Calculated properties

spinel zinc indate, gap: HSE06, wavelength: 589, thickness: 500
functional: r2SCAN with independent particles and HSE06's gap, where absorption reaches 1 per μm
remark: 0.47 eV above the gap
photon energy at which the absorption coefficient reaches 1 μm⁻¹: 3.42 eV